{"compound": "amorphous ternary oxide containing gallium and zinc in a mole ratio of 1 to 1", "system": "36 Ga atoms, defect-free quenched configuration #2", "method": "r2SCAN", "remark": "not checked against measurements; a learned potential made the glass", "initial-state ΔBE(Ga 1s), avg. of the 27 atoms bonded to 4 O vs. avg. of all Ga [eV]": 0.00, "initial-state ΔBE(Ga 1s), avg. of the 9 atoms bonded to 5 O vs. avg. of all Ga [eV]": 0.01}
{"compound": "amorphous InGaZnO4 of low density (5.24 g/cm³)", "system": "24 Ga atoms, defect-free, quenched sample 3", "method": "r2SCAN", "remark": "not checked against measurements; a learned potential made the glass", "initial-state ΔBE(Ga 1s), avg. of the 21 atoms bonded to 4 O vs. avg. of all Ga [eV]": 0.02, "initial-state ΔBE(Ga 1s), avg. of the 3 atoms bonded to 5 O vs. avg. of all Ga [eV]": -0.14}